{"formula": "L12 Fe₃Ga", "case": "NM calculation", "xc": "GGA-PBE", "electronic density of states near the Fermi level (within about 0.4 eV) [states/eV per atom]": 2.392, "relative energy vs. the run started from ferromagnetic order [meV per Fe atom]": 507.4}
{"formula": "NiO", "case": "sheet, on the lattice of SnO", "xc": "GGA-PBE", "electronic density of states near the Fermi level (within about 0.4 eV) [states/eV per atom]": 0.874, "spin polarization P close to the Fermi level [%]": -47.57, "largest local magnetic moment (spin contribution) [Bohr magnetons]": 0.914}
{"formula": "monoclinic Fe₅SnN₆", "sg": "C2/m, monoclinic", "xc": "LDA", "electronic density of states near the Fermi level (within about 0.4 eV) [states/eV per atom]": 0.919, "spin polarization P close to the Fermi level [%]": -54.65, "largest local magnetic moment (spin contribution) [Bohr magnetons]": 2.861}
{"formula": "Ta2WC3", "sg": "C2/m", "case": "-1% biaxial strain in the (001) plane", "xc": "GGA-PBEsol", "electronic density of states near the Fermi level (within about 0.4 eV) [states/eV per atom]": 0.358, "strain energy [meV/atom]": 4.509, "avg. in-plane stress (+ = tension) [GPa]": -6.777}
{"formula": "rhombohedral Al₄HfZrC₅", "sg": "R3m, rhombohedral", "case": "+0.75% isotropic strain within the (0001) plane", "xc": "r²SCAN", "electronic density of states near the Fermi level (within about 0.4 eV) [states/eV per atom]": 0.144, "strain energy [meV/atom]": 1.954, "avg. in-plane stress (+ = tension) [GPa]": 3.570}
{"formula": "Hf2TiN3", "sg": "P-3m1", "xc": "LAK", "electronic density of states near the Fermi level (within about 0.4 eV) [states/eV per atom]": 0.331}
{"formula": "monoclinic RhIr₃O₈", "sg": "P2/m, monoclinic", "xc": "GGA-PBE", "electronic density of states near the Fermi level (within about 0.4 eV) [states/eV per atom]": 0.502}
{"formula": "HfZrMo2Si2", "sg": "Pmc21", "case": "+1.6% biaxial strain in the (001) plane, other dimensions held", "xc": "LDA", "electronic density of states near the Fermi level (within about 0.4 eV) [states/eV per atom]": 0.504}
{"formula": "triclinic AgNbOH₃", "sg": "P1̄, triclinic", "xc": "RPBE", "electronic density of states near the Fermi level (within about 0.4 eV) [states/eV per atom]": 0.271}
{"formula": "rhombohedral CaCr₄S₈", "sg": "R3̄m, rhombohedral", "case": "AFM, alternating (101̄0) planes", "xc": "GGA-PBEsol", "electronic density of states near the Fermi level (within about 0.4 eV) [states/eV per atom]": 0.489, "largest local magnetic moment (spin contribution) [Bohr magnetons]": 2.186, "E − E(FM start) [meV per Cr atom]": -54.13}
{"formula": "cubic cobalt(II) orthosilicate", "sg": "Fd3̄m, cubic", "xc": "LDA", "remark": "doubtful: the average over energy may be far from the value at the Fermi level itself, and can even change the other way", "electronic density of states near the Fermi level (within about 0.4 eV) [states/eV per atom]": 0.576}
{"formula": "orthorhombic ordered Ta₀.₂₅Nb₀.₇₅Co₃", "sg": "Pmm2, orthorhombic", "case": "-3.6% uniaxial strain parallel to [010]", "xc": "LDA", "electronic density of states near the Fermi level (within about 0.4 eV) [states/eV per atom]": 1.115}
{"formula": "orthorhombic TiVCo₂Si₂", "sg": "Pmn2₁, orthorhombic", "case": "-1.5% isotropic strain within the (001) plane", "xc": "LDA", "electronic density of states near the Fermi level (within about 0.4 eV) [states/eV per atom]": 0.814}
{"formula": "hexagonal Hf₅CuSn₃", "sg": "P6₃/mcm, hexagonal", "case": "P = 4 GPa", "xc": "GGA-PBEsol", "electronic density of states near the Fermi level (within about 0.4 eV) [states/eV per atom]": 0.683}
{"formula": "monoclinic Mn₃NiCu₂Al₆", "sg": "P2/m, monoclinic", "xc": "SCAN", "electronic density of states near the Fermi level (within about 0.4 eV) [states/eV per atom]": 0.396, "spin polarization P close to the Fermi level [%]": -2.77, "largest local magnetic moment (spin contribution) [Bohr magnetons]": 2.732}
{"formula": "hexagonal SnMo₃S₈", "sg": "P6̄m2, hexagonal", "xc": "LDA", "electronic density of states near the Fermi level (within about 0.4 eV) [states/eV per atom]": 0.099}